Calculated properties

Calculations on antipolar orthorhombic HfO2 (Pbca) with 6.25% of the cations replaced by Y and 3.12% of the anions by F (zero pressure, one Hf30Y2O62F2 SQS) with DFT-LDA (remark: not checked against measurements) yield an energy relative to the polar Pca21 phase of -16.0 meV per formula unit.
With DFT-LDA, we obtain for Pbca ZrO2 doped with 3.12% Ge on the cation sublattice plus 3.12% uncompensated vacancies on the O sublattice (zero pressure, one Zr31GeO62 SQS) (remark: not checked against measurements) an energy relative to the polar Pca21 phase of -4.4 meV per formula unit.
Calculations on Bi-doped orthorhombic Pbcn HfO2 with 6.25% of cation sites doped and charge-compensating O vacancies on 1.56% of O sites (zero pressure, one Hf30Bi2O63 SQS) with r2SCAN meta-GGA (remark: not checked against measurements) yield an energy relative to the polar Pca21 phase of 24.4 meV per formula unit.
With HSE06 on r2SCAN+rVV10 geometries, we obtain for non-polar orthorhombic (Pbcn) HfO2 with Al on 18.8% of the cation sites and compensating vacancies on 4.69% of the O sites (stress-free, one quasi-random Hf26Al6O61 cell) (remark: not checked against measurements; the polar phase is strongly distorted) an energy relative to the polar Pca21 phase of -48.9 meV per formula unit.